Relaxed structures from a DFT study of the etch step (*O)SiF3 + F(g) → *O• + SiF4(g) (F• breaking the last Si-O back bond, from the Si side; once the site has reacted with 1 HF) on amorphous SiO2 with 4.1 F per nm²

They can include metastable forms and reference structures, such as a clean host or a free molecule. Learned potentials proposed many of the starting structures, and made any amorphous part.

A slab (F8H7O54Si29, net moment 1 μB), relaxed in r2SCAN+rVV10 with the first 34 atoms held:
98
Lattice="12.0481 0 0 -0.1842 12.0409 0 0 0 25" pbc="T T F"
H 6.495 8.504 6
H 1.397 2.37 6.221
H 5.891 4.253 6.189
H 11.44 11.547 6.235
O 0.269 11.591 6.618
O 0.771 2.226 6.933
O 8.161 3.645 7.092
H 10.633 4.226 7.212
Si 6.606 3.958 7.436
Si 6.571 8.685 7.449
Si 0.771 0.764 7.654
O 7.192 10.182 7.744
H 2.94 4.14 7.884
Si 9.444 3.98 8.027
O 5.941 2.668 8.148
O 7.549 7.546 8.092
O 5.076 8.57 8.086
O 2.237 0.405 8.21
O 6.488 5.182 8.481
O 9.145 0.083 8.704
O 11.695 0.874 8.784
O 9.067 5.368 8.81
O 3.884 10.753 8.875
O 9.703 2.679 8.951
Si 7.654 6.183 8.968
Si 7.948 10.878 9.001
Si 3.326 0.06 9.347
Si 10.2 1.178 9.301
Si 4.285 9.267 9.312
O 8.806 9.659 9.647
O 2.968 8.441 9.835
O 6.863 11.426 10.101
O 5.329 9.28 10.562
O 2.308 11.819 10.685
Si 3.019 4.296 9.329
O 3.002 5.89 9.475
O 4.468 1.167 9.661
Si 5.359 2.516 9.658
O 4.392 3.755 9.988
O 1.822 3.566 10.141
O 7.276 6.459 10.507
Si 2.834 7.026 10.579
O 6.543 2.621 10.774
O 10.359 1.095 10.903
Si 9.17 9.46 11.227
O 1.382 6.789 11.277
O 11.752 3.288 11.537
O 10.648 9.993 11.54
O 4.107 7.044 11.596
O 9.069 3.192 11.707
Si 1.32 3.307 11.661
O 8.997 7.936 11.7
Si 7.104 11.502 11.71
Si 10.475 2.379 11.893
Si 7.64 2.458 11.947
Si 4.977 8.393 11.923
Si 7.665 7.051 11.959
Si 1.989 0.273 12.135
O 7.961 0.881 12.065
O 8.131 10.34 12.098
O 1.945 1.906 12.219
O 0.313 11.777 12.361
O 6.4 7.923 12.522
O 1.738 4.576 12.615
Si 1.183 6.109 12.744
O 5.848 11.397 12.734
Si 11.386 10.594 12.842
O 4.036 9.272 12.897
O 8.076 5.921 13.029
O 2.738 11.604 13.253
O 10.712 1.871 13.398
O 7.167 2.902 13.443
H 7.417 5.342 13.422
O 11.741 6.055 13.416
O 0.172 9.348 13.45
O 1.941 7.198 13.697
O 10.336 11.292 13.883
Si 3.369 10.287 13.968
Si 1.149 8.459 14.393
Si 5.879 11.472 14.374
Si 10.258 0.748 14.458
F 8.732 8.519 14.506
Si 7.386 1.999 14.79
O 6.167 0.951 14.89
O 8.737 1.116 14.854
O 2.294 9.486 14.885
F 7.107 10.65 14.906
O 4.535 10.817 14.945
Si 11.488 6.322 15.014
O 9.918 6.366 15.336
O 0.166 7.717 15.46
Si 8.755 7.418 15.618
F 11.137 0.905 15.749
F 7.366 6.711 15.711
F 0.064 5.123 15.812
F 7.346 2.999 15.993
F 9 8.154 16.989
F 10.515 6.894 18.157

A slab (F4H7O54Si28, net moment 1 μB), relaxed in r2SCAN+rVV10 with the first 34 atoms held:
93
Lattice="12.0481 0 0 -0.1842 12.0409 0 0 0 25" pbc="T T F"
H 6.495 8.504 6
H 1.397 2.37 6.221
H 5.891 4.253 6.189
H 11.44 11.547 6.235
O 0.269 11.591 6.618
O 0.771 2.226 6.933
O 8.161 3.645 7.092
H 10.633 4.226 7.212
Si 6.606 3.958 7.436
Si 6.571 8.685 7.449
Si 0.771 0.764 7.654
O 7.192 10.182 7.744
H 2.94 4.14 7.884
Si 9.444 3.98 8.027
O 5.941 2.668 8.148
O 7.549 7.546 8.092
O 5.076 8.57 8.086
O 2.237 0.405 8.21
O 6.488 5.182 8.481
O 9.145 0.083 8.704
O 11.695 0.874 8.784
O 9.067 5.368 8.81
O 3.884 10.753 8.875
O 9.703 2.679 8.951
Si 7.654 6.183 8.968
Si 7.948 10.878 9.001
Si 3.326 0.06 9.347
Si 10.2 1.178 9.301
Si 4.285 9.267 9.312
O 8.806 9.659 9.647
O 2.968 8.441 9.835
O 6.863 11.426 10.101
O 5.329 9.28 10.562
O 2.308 11.819 10.685
Si 3.023 4.301 9.328
O 3.035 5.896 9.454
O 4.47 1.163 9.66
Si 5.36 2.513 9.66
O 4.389 3.747 9.99
O 1.817 3.605 10.158
O 7.301 6.441 10.521
Si 2.853 7.02 10.568
O 6.533 2.614 10.788
O 10.331 1.077 10.903
O 1.399 6.784 11.247
Si 9.177 9.472 11.219
O 11.733 3.249 11.511
O 10.651 10.028 11.503
O 4.124 7.033 11.588
O 9.051 3.179 11.722
Si 1.295 3.31 11.664
O 9.016 7.944 11.667
Si 7.097 11.489 11.711
Si 10.453 2.358 11.895
Si 4.984 8.386 11.921
Si 7.623 2.446 11.969
Si 7.692 7.064 11.962
Si 1.988 0.286 12.131
O 7.945 0.868 12.078
O 8.132 10.334 12.1
O 1.964 1.923 12.216
O 0.293 11.838 12.332
O 6.411 7.914 12.523
O 1.63 4.582 12.645
Si 1.101 6.126 12.702
O 5.835 11.363 12.726
Si 11.398 10.625 12.798
O 4.02 9.246 12.894
O 8.142 5.943 13.044
O 11.597 6.182 13.196
O 0.239 9.388 13.339
O 2.704 11.577 13.255
O 10.696 1.859 13.402
O 7.154 2.859 13.473
H 7.512 5.626 13.696
O 1.864 7.161 13.708
O 10.354 11.276 13.874
Si 3.341 10.258 13.964
Si 1.103 8.461 14.349
Si 5.871 11.411 14.368
Si 10.262 0.727 14.46
O 9.607 7.607 14.453
Si 10.978 6.723 14.611
Si 7.382 1.942 14.806
O 6.174 0.881 14.904
O 8.739 1.068 14.868
O 2.268 9.446 14.885
F 7.091 10.56 14.872
O 4.513 10.78 14.939
O -0.019 7.767 15.32
F 10.753 5.468 15.527
F 11.15 0.883 15.745
F 7.327 2.926 16.022

A slab (F4H7O54Si28, net moment 1 μB), relaxed in r2SCAN+rVV10 with the first 34 atoms held:
93
Lattice="12.0481 0 0 -0.1842 12.0409 0 0 0 25" pbc="T T F"
H 6.495 8.504 6
H 1.397 2.37 6.221
H 5.891 4.253 6.189
H 11.44 11.547 6.235
O 0.269 11.591 6.618
O 0.771 2.226 6.933
O 8.161 3.645 7.092
H 10.633 4.226 7.212
Si 6.606 3.958 7.436
Si 6.571 8.685 7.449
Si 0.771 0.764 7.654
O 7.192 10.182 7.744
H 2.94 4.14 7.884
Si 9.444 3.98 8.027
O 5.941 2.668 8.148
O 7.549 7.546 8.092
O 5.076 8.57 8.086
O 2.237 0.405 8.21
O 6.488 5.182 8.481
O 9.145 0.083 8.704
O 11.695 0.874 8.784
O 9.067 5.368 8.81
O 3.884 10.753 8.875
O 9.703 2.679 8.951
Si 7.654 6.183 8.968
Si 7.948 10.878 9.001
Si 3.326 0.06 9.347
Si 10.2 1.178 9.301
Si 4.285 9.267 9.312
O 8.806 9.659 9.647
O 2.968 8.441 9.835
O 6.863 11.426 10.101
O 5.329 9.28 10.562
O 2.308 11.819 10.685
Si 3.023 4.302 9.328
O 3.035 5.897 9.455
O 4.469 1.164 9.66
Si 5.36 2.513 9.66
O 4.389 3.748 9.99
O 1.818 3.606 10.159
O 7.298 6.439 10.521
Si 2.853 7.021 10.569
O 6.534 2.614 10.787
O 10.331 1.077 10.902
O 1.399 6.785 11.248
Si 9.178 9.471 11.219
O 11.733 3.248 11.51
O 10.652 10.025 11.504
O 4.124 7.033 11.588
O 9.051 3.179 11.721
Si 1.296 3.31 11.665
O 9.015 7.943 11.663
Si 7.098 11.489 11.711
Si 10.453 2.358 11.894
Si 4.985 8.386 11.921
Si 7.624 2.446 11.967
Si 7.693 7.063 11.96
Si 1.988 0.286 12.131
O 7.944 0.867 12.079
O 8.133 10.334 12.1
O 1.964 1.923 12.216
O 0.292 11.838 12.331
O 6.412 7.912 12.523
O 1.628 4.582 12.647
Si 1.101 6.127 12.705
O 5.835 11.363 12.726
Si 11.399 10.624 12.798
O 4.022 9.247 12.895
O 8.154 5.949 13.045
O 11.597 6.185 13.199
O 0.245 9.39 13.338
O 2.704 11.577 13.255
O 10.697 1.858 13.402
O 7.157 2.863 13.472
H 7.519 5.58 13.664
O 1.866 7.161 13.709
O 10.356 11.275 13.874
Si 3.343 10.259 13.964
Si 1.107 8.463 14.349
O 9.621 7.652 14.435
Si 5.872 11.414 14.368
Si 10.262 0.725 14.459
Si 10.971 6.74 14.606
Si 7.384 1.944 14.805
O 6.174 0.885 14.901
O 8.74 1.069 14.867
O 2.272 9.446 14.887
F 7.092 10.565 14.873
O 4.514 10.783 14.939
O -0.017 7.771 15.32
F 10.715 5.492 15.523
F 11.15 0.883 15.744
F 7.33 2.928 16.021

A slab (F4H7O54Si28, net moment 1 μB), relaxed in r2SCAN+rVV10 with the first 34 atoms held:
93
Lattice="12.0481 0 0 -0.1842 12.0409 0 0 0 25" pbc="T T F"
H 6.495 8.504 6
H 1.397 2.37 6.221
H 5.891 4.253 6.189
H 11.44 11.547 6.236
O 0.269 11.59 6.618
O 0.771 2.226 6.933
O 8.161 3.645 7.092
H 10.634 4.226 7.212
Si 6.606 3.958 7.436
Si 6.571 8.685 7.449
Si 0.771 0.764 7.654
O 7.192 10.182 7.744
H 2.94 4.14 7.884
Si 9.444 3.98 8.027
O 5.941 2.668 8.148
O 7.549 7.546 8.092
O 5.076 8.57 8.086
O 2.237 0.405 8.21
O 6.488 5.182 8.481
O 9.145 0.083 8.704
O 11.695 0.874 8.784
O 9.067 5.368 8.81
O 3.884 10.753 8.875
O 9.703 2.679 8.951
Si 7.654 6.183 8.968
Si 7.948 10.878 9
Si 3.326 0.06 9.346
Si 10.2 1.178 9.301
Si 4.285 9.267 9.312
O 8.806 9.659 9.647
O 2.968 8.441 9.835
O 6.863 11.426 10.101
O 5.329 9.28 10.562
O 2.308 11.819 10.685
Si 3.023 4.302 9.328
O 3.034 5.897 9.455
O 4.469 1.164 9.66
Si 5.36 2.513 9.66
O 4.389 3.748 9.99
O 1.818 3.606 10.159
O 7.297 6.44 10.52
Si 2.852 7.021 10.57
O 6.533 2.614 10.787
O 10.331 1.076 10.902
O 1.398 6.786 11.249
Si 9.178 9.471 11.219
O 11.733 3.249 11.509
O 10.652 10.024 11.505
O 4.123 7.033 11.589
O 9.052 3.179 11.718
Si 1.295 3.311 11.665
O 9.015 7.943 11.665
Si 7.098 11.489 11.711
Si 10.454 2.358 11.894
Si 4.986 8.385 11.921
Si 7.625 2.446 11.966
Si 7.694 7.06 11.961
Si 1.989 0.286 12.131
O 7.944 0.868 12.08
O 8.134 10.334 12.1
O 1.964 1.923 12.216
O 0.293 11.838 12.332
O 6.412 7.91 12.522
O 1.626 4.583 12.647
Si 1.1 6.129 12.706
O 5.835 11.363 12.725
Si 11.399 10.624 12.799
O 4.025 9.247 12.896
O 8.161 5.948 13.042
O 11.598 6.188 13.203
O 0.245 9.391 13.34
O 2.705 11.578 13.254
O 10.697 1.859 13.401
O 7.16 2.869 13.47
H 7.522 5.514 13.613
O 1.869 7.163 13.708
O 10.355 11.276 13.873
Si 3.346 10.26 13.964
O 9.628 7.664 14.442
Si 1.111 8.464 14.351
Si 5.872 11.418 14.367
Si 10.262 0.727 14.459
Si 10.973 6.745 14.611
Si 7.384 1.948 14.803
O 6.174 0.89 14.896
O 8.74 1.072 14.867
O 2.275 9.448 14.887
F 7.095 10.571 14.873
O 4.516 10.786 14.939
O -0.01 7.772 15.325
F 10.713 5.497 15.526
F 11.15 0.884 15.744
F 7.329 2.932 16.019

A slab (F4H7O54Si28, net moment 1 μB), relaxed in r2SCAN+rVV10 with the first 34 atoms held:
93
Lattice="12.0481 0 0 -0.1842 12.0409 0 0 0 25" pbc="T T F"
H 6.495 8.504 6
H 1.397 2.37 6.221
H 5.891 4.253 6.189
H 11.44 11.547 6.235
O 0.269 11.591 6.618
O 0.771 2.226 6.933
O 8.161 3.645 7.092
H 10.633 4.226 7.212
Si 6.606 3.958 7.436
Si 6.571 8.685 7.449
Si 0.771 0.764 7.654
O 7.192 10.182 7.744
H 2.94 4.14 7.884
Si 9.444 3.98 8.027
O 5.941 2.668 8.148
O 7.549 7.546 8.092
O 5.076 8.57 8.086
O 2.237 0.405 8.21
O 6.488 5.182 8.481
O 9.145 0.083 8.704
O 11.695 0.874 8.784
O 9.067 5.368 8.81
O 3.884 10.753 8.875
O 9.703 2.679 8.951
Si 7.654 6.183 8.968
Si 7.948 10.878 9.001
Si 3.326 0.06 9.347
Si 10.2 1.178 9.301
Si 4.285 9.267 9.312
O 8.806 9.659 9.647
O 2.968 8.441 9.835
O 6.863 11.426 10.101
O 5.329 9.28 10.562
O 2.308 11.819 10.685
Si 3.02 4.301 9.331
O 3.03 5.896 9.461
O 4.471 1.162 9.66
Si 5.36 2.512 9.66
O 4.386 3.744 9.991
O 1.812 3.606 10.161
O 7.299 6.435 10.515
Si 2.857 7.023 10.575
O 6.538 2.613 10.787
O 10.329 1.099 10.904
Si 9.175 9.468 11.22
O 1.404 6.787 11.259
O 11.726 3.268 11.526
O 10.65 10.024 11.504
O 4.131 7.035 11.588
Si 1.294 3.314 11.669
O 9.013 7.941 11.664
Si 7.103 11.49 11.711
O 9.042 3.208 11.772
Si 10.454 2.365 11.908
Si 5 8.38 11.925
Si 7.61 2.431 11.98
Si 7.695 7.045 11.961
Si 1.99 0.284 12.132
O 7.975 0.865 12.052
O 8.132 10.33 12.101
O 1.954 1.921 12.216
O 0.295 11.831 12.332
O 6.43 7.911 12.522
O 1.634 4.582 12.651
H 8.583 5.146 12.721
Si 1.11 6.127 12.716
O 5.848 11.392 12.737
Si 11.402 10.617 12.799
O 4.039 9.249 12.895
O 8.06 5.893 13.037
O 11.606 6.176 13.223
O 0.245 9.381 13.337
O 2.712 11.578 13.251
O 10.7 1.855 13.409
O 7.137 2.82 13.48
O 1.873 7.162 13.718
O 10.36 11.269 13.875
Si 3.356 10.261 13.962
Si 1.118 8.467 14.354
Si 5.882 11.412 14.382
Si 10.265 0.717 14.465
O 9.635 7.63 14.455
Si 10.996 6.738 14.639
Si 7.384 1.935 14.829
O 6.182 0.87 14.947
O 8.742 1.056 14.864
O 2.279 9.455 14.882
F 7.101 10.549 14.867
O 4.521 10.781 14.941
O 0.001 7.782 15.337
F 10.756 5.488 15.554
F 11.155 0.875 15.748
F 7.355 2.918 16.042

A slab (F8H7O54Si29, net moment 1 μB), relaxed in r2SCAN+rVV10 with the first 34 atoms held:
98
Lattice="12.0481 0 0 -0.1842 12.0409 0 0 0 27.5" pbc="T T F"
H 6.495 8.504 6
H 1.397 2.37 6.221
H 5.891 4.253 6.189
H 11.44 11.547 6.235
O 0.269 11.591 6.618
O 0.771 2.226 6.933
O 8.161 3.645 7.092
H 10.633 4.226 7.212
Si 6.606 3.958 7.436
Si 6.571 8.685 7.449
Si 0.771 0.764 7.654
O 7.192 10.182 7.743
H 2.94 4.14 7.884
Si 9.444 3.98 8.027
O 5.941 2.668 8.148
O 7.549 7.546 8.092
O 5.076 8.57 8.086
O 2.237 0.405 8.21
O 6.488 5.182 8.481
O 9.145 0.083 8.704
O 11.695 0.874 8.784
O 9.067 5.368 8.81
O 3.884 10.753 8.875
O 9.703 2.679 8.951
Si 7.654 6.183 8.968
Si 7.948 10.878 9
Si 3.326 0.06 9.347
Si 10.2 1.178 9.301
Si 4.285 9.267 9.312
O 8.806 9.659 9.647
O 2.968 8.441 9.835
O 6.863 11.426 10.101
O 5.329 9.28 10.562
O 2.308 11.819 10.685
Si 3.02 4.296 9.329
O 3.002 5.89 9.475
O 4.468 1.167 9.661
Si 5.36 2.516 9.658
O 4.393 3.755 9.989
O 1.822 3.566 10.141
O 7.275 6.459 10.506
Si 2.834 7.026 10.579
O 6.543 2.621 10.775
O 10.359 1.095 10.903
Si 9.17 9.46 11.227
O 1.381 6.788 11.276
O 11.752 3.289 11.536
O 10.648 9.992 11.541
O 4.107 7.043 11.596
O 9.068 3.192 11.708
Si 1.32 3.307 11.661
O 8.997 7.935 11.699
Si 7.104 11.502 11.71
Si 10.475 2.379 11.893
Si 7.64 2.458 11.948
Si 4.976 8.393 11.923
Si 7.664 7.052 11.957
Si 1.989 0.272 12.135
O 7.961 0.88 12.066
O 8.131 10.34 12.098
O 1.944 1.905 12.219
O 0.314 11.774 12.362
O 6.399 7.923 12.523
O 1.738 4.575 12.615
Si 1.183 6.109 12.743
O 5.848 11.396 12.735
Si 11.386 10.593 12.844
O 4.035 9.271 12.897
O 8.073 5.921 13.028
O 2.739 11.604 13.254
O 10.714 1.872 13.399
O 7.165 2.899 13.444
H 7.407 5.366 13.444
O 11.741 6.055 13.416
O 0.169 9.346 13.454
O 1.942 7.198 13.696
O 10.336 11.294 13.883
Si 3.369 10.287 13.968
Si 1.149 8.458 14.394
Si 5.879 11.469 14.375
Si 10.259 0.75 14.459
F 8.769 8.547 14.499
Si 7.386 1.998 14.791
O 6.168 0.947 14.892
O 8.738 1.118 14.855
O 2.293 9.486 14.885
F 7.108 10.646 14.906
O 4.535 10.815 14.946
Si 11.486 6.321 15.014
O 9.916 6.375 15.335
O 0.169 7.713 15.462
Si 8.768 7.446 15.612
F 11.139 0.905 15.75
F 7.367 6.759 15.693
F 0.052 5.117 15.811
F 7.343 2.998 15.993
F 9.014 8.176 16.985
F 10.483 6.866 18.168
